Ge(100)-(2×1) passivated with one Cl per dimer atom (two per dimer), etch step (*Ge)2GeCl2 → the surface without it + GeCl2(g) (GeCl2 leaving; once the site has reacted with 1 Cl2), lateral cell area of 1.28 nm²; rev-vdW-DF2//r2SCAN+rVV10 (remark: r2SCAN+rVV10 missed its lab check on barriers; a lower path may exist; includes the strain of a crowded layer); reaction barrier 0.35 eV; reverse reaction barrier with the products still adsorbed 0.30 eV; effective barrier including desorption, defined as the largest rise from any state to a later state 0.35 eV
clean GaAs(001)-c(4×4)β, reaction Al(CH3)3(g) → Al(CH3)2* + CH3* (dissociative adsorption) at the two atoms of one dimer (bare As and bare As), the dimer is the middle one of its block, 1.28 nm² cell; HSE06-D3(BJ)//r2SCAN+rVV10 (remark: r2SCAN+rVV10 missed its lab check on barriers); transition-state energy relative to the adsorbed state 1.41 eV; ETS relative to separated reactants 0.58 eV; reverse reaction barrier 1.99 eV; energetic span of the reaction path (largest rise from any state to a later one) 1.41 eV
amorphous Al2O3 surface with an OH density of 7.2 nm⁻², reaction C4H11O3Si* + H* → C4H10 + H2O3Si* at a full inhibitor layer of butyltrihydroxysilane (bound by Si(nBu)(OH)3 + OH* → SiC4H11O3* + H2O; 3.6 per nm²), lateral cell area: 1.11 nm²; rev-vdW-DF2//r2SCAN+rVV10 (remark: r2SCAN+rVV10 missed its lab check on layers' densities and losses; a higher saddle may lie on the way; one patch of a glass that a learned potential made; the slab has a lower form); energy barrier 1.90 eV
amorphous HfO2 surface with an OH density of 6.7 nm⁻², reaction O-H* + Ti(NMe2)4 → O-Ti(NMe2)3* + HNMe2 (Ti(NMe2)4 = tetrakis(dimethylamido)titanium), lateral cell area: 1.19 nm²; ωB97M-V//r2SCAN+rVV10 (remark: r2SCAN+rVV10 missed its lab check on barriers; includes a rearrangement of the surface; one patch of a glass that a learned potential made; other bonds change too); ΔE‡ (from the adsorbed state) 0.22 eV
alpha-cristobalite SiO2 (101) surface, single silanol coverage 4.9 /nm², reaction O-H* + HfCp2Cl2 → O-Hf(C5H5)2Cl* + HCl (first ligand exchange), 1.63 nm² slab cell; rev-vdW-DF2//r2SCAN+rVV10 (remark: r2SCAN+rVV10 missed its lab check on barriers); transition-state energy relative to the adsorbed state 0.54 eV; ETS relative to separated reactants -0.25 eV; reverse activation barrier measured from the adsorbed final state 0.40 eV; energetic span of the reaction path, desorption included (largest rise from any state to a later one) 0.63 eV
phosphosilicate glass (PSG) with P:Si = 1:8 (Si32P4O74 model), reaction P=O + NH3 → P(NH2)-OH of one molecule with one P=O bond, at the bond with the lowest TS energy found; rev-vdW-DF2 on r2SCAN+rVV10 geometries (remark: barely checked against measurements; the glass is a bond-switching model; probably about 0.2 eV too low, to judge by coupled cluster on molecules; includes the molecule's move from another atom, where it may react more easily); activation energy Ea from the lowest-energy pre-reaction state at the bond 1.51 eV
clean (110) facet of Mo, reaction Mo(PhEt)2 → C16H19Mo* + H* (by C-H scission; Mo(PhEt)2 = bis(ethylbenzene)molybdenum), lateral cell area: 1.12 nm²; r2SCAN+rVV10 (remark: this method missed its lab check on barriers; a lower path may exist; crowded by its periodic images; the adsorbed molecule has a nearly broken bond); ΔE‡ (from the adsorbed state) 0.48 eV
Si(111), with one H on each top Si atom, etch step (*Si)GeHF2 + HF(g) + H2O(g) → *SiH + GeHF3(g) + H2O(g) (HF breaking the last Ge-Si back bond, with H2O as the proton's relay), 1.15 nm² cell; HSE06-D3(BJ)//r2SCAN+rVV10 (remark: r2SCAN+rVV10 missed its lab check on barriers); intrinsic activation barrier (referenced to the adsorbed reactants) 1.96 eV; TS energy relative to isolated reactants 1.14 eV; E(TS) − E(adsorbed products) 1.41 eV
uncovered monoclinic ZrO2 (-111), etch step CF4(g) → CF3 (on 1 O) + F (on 1 Zr) (CF4 breaking its C-F bond), lateral cell area of 1.33 nm²; r2SCAN+rVV10 (remark: not checked against measurements); ΔE‡ relative to the adsorbed state 2.06 eV; transition state energy with respect to the separated reactants 1.68 eV; Ea,rev 3.84 eV; effective barrier, defined as the largest rise from any state to a later state 2.06 eV
Cu2O(100) model of the Cu native oxide, with 5.6 bridging OH sites per nm², reaction O-H* + Ti(NMe2)4 → O-Ti(NMe2)3* + HNMe2 (Ti(NMe2)4 = tetrakis(dimethylamido)titanium), lateral cell area: 1.43 nm²; optB88-vdW//r2SCAN+rVV10 (remark: r2SCAN+rVV10 missed its lab check on barriers); ΔE‡ (from the adsorbed state) 0.25 eV; ETS relative to the separated reactants -0.94 eV
clean (110) facet of W, reaction HfCp(OMe)3 → Hf(C5H5)(OMe)2* + OMe* (HfCp(OMe)3 = (cyclopentadienyl)trimethoxohafnium), lateral cell area: 1.13 nm²; RPBE//r2SCAN+rVV10 (remark: r2SCAN+rVV10 missed its lab check on barriers); ΔE‡ (from the adsorbed state) 0.39 eV; ETS relative to the separated reactants -0.41 eV
H-covered (000-1) face of 4H-SiC, reaction H* + H* → H2(g) (recombinative desorption) at two neighbouring top atoms (C-H and C-H), 0.98 nm² slab cell; rev-vdW-DF2//r2SCAN+rVV10 (remark: r2SCAN+rVV10 missed its lab check on barriers; a spin crossing wasn't calculated); energy barrier 4.26 eV
Si(001) 2×1 surface, H-terminated away from the reaction site, with one As atom immediately beneath the site, reaction Si2H6(g) → SiH3* + SiH3* (dissociative adsorption) at the two atoms of one dimer (bare Si and bare Si), 2.36 nm² slab cell; rev-vdW-DF2//r2SCAN+rVV10 (remark: r2SCAN+rVV10 missed its lab check on barriers; a lower path may exist); transition-state energy relative to the adsorbed state 1.24 eV; ETS relative to separated reactants 0.80 eV; reverse reaction barrier 2.49 eV; energetic span of the reaction path (largest rise from any state to a later one) 1.24 eV
(0001) surface of β-Si3N4 terminated by OH (6.0 nm⁻²) and NH (6.0 nm⁻²), etch step (*N)2(*NH)SiF + HF(g) → (*N)2SiF2···*NH2 (HF adding across the Si-N back bond (to *NH), with a neighbouring group of the surface as the proton's relay), periodic slab with a lateral area of 1.50 nm²; r2SCAN+rVV10 (remark: this method missed its lab check on barriers; the surface is metastable, as it has a lower form); intrinsic activation barrier (referenced to the adsorbed reactants) 1.21 eV; TS energy relative to isolated reactants 0.64 eV; activation energy of the reverse reaction 0.45 eV
clean InAs(110), reaction HfCl4 → HfCl3* + Cl* (dissociative adsorption), 1.57 nm² slab cell; ωB97M-V//r2SCAN+rVV10 (remark: r2SCAN+rVV10 missed its lab check on barriers); transition-state energy relative to the adsorbed state 0.54 eV; ETS relative to separated reactants -0.82 eV; reverse reaction barrier 0.11 eV; energetic span of the reaction path (largest rise from any state to a later one) 0.54 eV
native oxide of molybdenum, modeled as amorphous MoO3 with 4.1 OH per nm², reaction O-H* + RuO4 → O* and (RuO4·H)*, lateral cell area: 1.46 nm²; r2SCAN+rVV10 (remark: this method missed its lab check on barriers; a lower path may exist; one patch of a glass that a learned potential made); ΔE‡ (from the adsorbed state) 1.12 eV; ETS relative to the separated reactants 0.53 eV
hydroxylated β-Ga2O3(010), with 5.8 terminal OH and 5.8 bridging OH per nm², etch step HCl(g) → Cl (on 1 Ga) + H (on 1 OH) (HCl splitting its H-Cl bond, starting over Ga and O), periodic slab with a lateral area of 1.37 nm²; r2SCAN+rVV10 (remark: not checked against measurements; no saddle was found; the barrier from the intact adsorbed state is unknown); E_act (measured from the beginning of the reaction pathway) 0.00 eV
clean Si(001)-2×1, with its top layer of Ge, reaction Al (second layer) + Ge (top layer) → Al (top layer) + Ge (second layer) (direct exchange between the top two layers; the two bonded atoms swap places directly, with no adatom or vacancy to help), 2.36 nm² cell; r2SCAN+rVV10 (remark: not checked against measurements); activation energy from an intermediate 1.20 eV; reverse reaction barrier 1.51 eV
clean (0001) facet of Co, reaction Ru(EtCp)2 → C14H17Ru* + H* (by C-H scission; Ru(EtCp)2 = bis(ethylcyclopentadienyl)ruthenium), lateral cell area: 0.84 nm²; RPBE//r2SCAN+rVV10 (remark: r2SCAN+rVV10 missed its lab check on barriers; a lower, reacted state exists; crowded by its periodic images; the saddle may be that of another motion); ΔE‡ (from the adsorbed state) 1.28 eV
amorphous TiO2 surface with an OH density of 4.1 nm⁻², reaction C6H6N* + H2 → aniline + H* at a full inhibitor layer of aniline (bound by aniline + OH* → C6H6N* + H2O; 2.7 per nm²), lateral cell area: 1.46 nm²; r2SCAN+rVV10 (remark: this method missed its lab check on layers' densities and losses; one patch of a glass that a learned potential made); ΔE‡ (from the adsorbed state) 1.13 eV; ETS relative to the separated reactants 0.98 eV; reaction energy with the products still adsorbed, referenced to the separated reactants 0.25 eV; overall reaction energy, separated reactants to separated products 1.46 eV; desorption energy E_des of the gas-phase product 1.21 eV
Si(110) surface with its remaining dangling bonds terminated by H, reaction Si2H5* → SiH* + SiH4(g) (elimination from an adsorbed fragment; the group's SiH3 leaves with one of its own H atoms) at two bonded surface atoms (Ge-Si2H5 and Ge-H), 1.25 nm² slab cell; ωB97M-V//r2SCAN+rVV10 (remark: not checked against measurements; no saddle was found); energy barrier 2.13 eV
clean Si0.75Ge0.25(001)-(2×1) strained to Si (−1.0%), reaction Ge (adatom) + Si (top layer) → Ge (top layer) + Si (adatom) (an adatom's exchange into the top layer), 2.36 nm² slab cell; r2SCAN+rVV10 (remark: not checked against measurements; a spin crossing wasn't calculated; one random arrangement of the alloy); energy barrier 1.27 eV; reverse reaction barrier 1.00 eV
bare TiN(100), reaction Mo(cht)(CO)3 → MoC10H8O3* (in which its C bonds to the surface's N; Mo(cht)(CO)3 = tricarbonyl(cycloheptatriene)molybdenum), 1.16 nm² cell; RPBE//r2SCAN+rVV10 (remark: r2SCAN+rVV10 missed its lab check on barriers; the adsorbed molecule has a nearly broken bond); ΔE‡ (from the adsorbed state) 0.85 eV
bare MgO(100), etch step Br2(g) → Br (on 1 Mg) + Br (on 1 O) (Br2 breaking its Br-Br bond), 1.41 nm² cell; rev-vdW-DF2//r2SCAN+rVV10 (remark: not checked against measurements); intrinsic activation barrier (referenced to the adsorbed reactants) 1.13 eV; TS energy relative to isolated reactants 0.29 eV; overall Ea (max. rise from any state to a later state) 1.17 eV
F-terminated wurtzite ZnO(10-10) with 11.9 F/nm², ligand transfer F* + In(CH3)3 → CH3* + InF(CH3)2, which hands CH3 to a top Zn atom (originally bonded to 4 F and 1 O), lateral cell area of 1.34 nm²; rev-vdW-DF2//r2SCAN+rVV10 (remark: r2SCAN+rVV10 missed its lab check on barriers; a higher saddle may lie on the way; the barrier may be largely the molecule's release from another site; the surface is metastable, as it has a lower form); ΔE‡ relative to the adsorbed state 0.38 eV; transition state energy with respect to the separated reactants -0.37 eV; reverse reaction barrier with the products still adsorbed 0.83 eV; effective barrier including desorption, defined as the largest rise from any state to a later state 1.37 eV